Compound & Space group & Method & Remark & Result \\
\hline
Bi3SbTe6 & R-3m & HSE06 & - & computed band-gap energy 0.71 eV \\
cubic Cr₄GeS₈ & F4̄3m & r²SCAN & - & bulk modulus B0 63 GPa \\
ZnTiN2 & Pna21 & G0W0@r2SCAN & - & G0W0 Fermi surface complexity factor for holes 6.2; hole mass mh at the G_0W_0 level (min. over directions) 0.73 m_e; G0W0 hole effective mass along the heaviest direction 8.41 m_e; assured hole complexity factor (G0W0) 6.2; assured valence-band density of states effective mass in the G0W0 approximation 5.68 m_e \\
rhombohedral Pb₂TeSe & R3̄m & r2SCAN+rVV10, harmonic & - & lowest r2SCAN phonon frequency at zone-boundary points q = G/2 (negative if imaginary) 29 cm⁻¹; highest optical phonon frequency at the Gamma point calculated with r2SCAN without LO/TO splitting 126 cm⁻¹; r2SCAN frequency of the lowest optical mode at Γ (negative values denote imaginary frequencies) 37 cm⁻¹; ⟨ωph⟩ (r2SCAN) 75 cm⁻¹; ZPVE (r²SCAN) 13.9 meV/atom; ω_upper/ω_lower of the lowest phonon gap (r2SCAN, 1 if none) 1 \\
cubic BaSrInSbO₆ (100) & F4̄3m & r²SCAN & may be polar & surface energy σ 1.20 J/m² \\
trigonal Au₂InGaO₄ & P3̄m1 & r²SCAN & - & magnetic moment per atom 0.00 Bohr magnetons per atom \\
BaAl2Ti2O8 & P-3 & r²SCAN & - & bulk modulus B0 77 GPa \\
tetragonal MgZnPtO₄ (001) & P4₁22 & r²SCAN & may be polar & surface energy σ 1.86 J/m² \\